Calculated properties

When monoclinic BaEu(CN$_{2}$)Br$_{2}$ (space group Cm, no. 8) is calculated with DFT (r2SCAN), the volume is 24.6 Å³/atom.
When monoclinic CaAgBr$_{4}$ (space group P2$_{1}$/c, no. 14) is calculated with r2SCAN+rVV10, the mean Bader charge (Ag) is 0.66 e, the mean Bader charge (Ca) is 1.56 e and the mean Bader charge (Br) is -0.55 e.